DFT results

Fe1 Pd9 Ti2 (space group P4/mmm) by DFT-PBEsol -> enthalpy of formation -0.49 eV/atom
lithium stannate (space group Cmc2_1) by DFT (LDA) -> electron band mass 0.45 m_0
Hf2VSe4Te2 (space group P3m1) by optPBE-vdW -> mean density of states in a window of roughly ±0.2 eV centred on E_F 0.267 states/eV per atom, spin polarisation near the Fermi level 9.48 %, maximum site-projected spin moment 1.002 Bohr magnetons
C2H6Hg2O6Te2 (space group C2/c), at 6 GPa by HSE06+D3 -> calculated E_g (direct) 2.889 eV
Ga2 Mg2 S5 (space group P-3m1), -1% biaxial strain in the (0001) plane by rev-vdW-DF2 -> atomic volume 19.9 Å^3/atom
C3 Ti2 V2 (space group C2/m) by PET-MAD-S 1.6 (machine-learned potential) -> Voigt–Reuss–Hill shear modulus 126.8 GPa, VRH Young's modulus 306.6 GPa, ν_H 0.209, longitudinal sound velocity v_l (polycrystalline) 8.184 km/s, transverse acoustic velocity v_T in polycrystalline form 4.964 km/s, elastic-constant Debye temperature T_D 739.5 K
Cu2 Ir1 Mo4 Rh1 (space group P4/mmm) by DFT (r2SCAN) -> mean density of states in a window of roughly ±0.2 eV centred on E_F 1.059 states/eV per atom, Voigt–Reuss–Hill shear modulus 64.12 GPa, VRH Young's modulus 177.7 GPa, elastic stiffness coefficient c11 296.5 GPa, elastic stiffness coefficient c12 283.1 GPa, elastic stiffness coefficient c13 199.2 GPa
B1 Ga2 In3 Sb6 (space group P3m1), -1% biaxial strain in the (11-20) plane by PET-OMat-S (machine-learned potential) -> strain-induced change in total energy 1.647 meV/atom, avg. in-plane stress (+ = tension) -0.848 GPa
Al1 Ga3 Mg2 Pt4 (space group Fmm2) by PET-OMAD-S (machine-learned potential) -> enthalpy of formation -0.70 eV/atom
rhombohedral selenium (space group R-3), at 3 GPa by vdW-DF3-opt2 -> calculated energy gap 0.63 eV [experiment: Se (rhombohedral (Se6 rings), R-3) at ambient pressure: band gap = 1.9 eV]
MnRh2Se4 (space group C2/m), on the lattice of CoRh2Se4 by DFT-PBEsol -> mean density of states in a window of roughly ±0.2 eV centred on E_F 0.589 states/eV per atom, spin polarisation near the Fermi level -7.06 %, maximum site-projected spin moment 2.460 Bohr magnetons
rock-salt magnesium sulfide (space group Fm-3m) by vdW-DF3-opt2 -> calculated E_g (direct) 3.699 eV
Bi1 Ga4 P3 (space group I-42m) by DFT (r2SCAN) -> enthalpy of formation -0.32 eV/atom
Ga3 In1 La4 Zn4 (space group Pm) by DFT-PBEsol -> atomic volume 22.3 Å^3/atom
nickel dioxide (space group Fm-3m) by PBEsol+DMFT -> highest long-lived on-site d-electron moment in the paramagnetic (PM) phase 0.589 Bohr magnetons, maximum equal-time d-shell moment 1.546 Bohr magnetons, QP mass enhancement 1.558
C10H8I2N2Pt (space group C2/c) by optB88-vdW (remark: doubtful) -> hole eff. mass (directional harmonic avg.) 3.099 m_0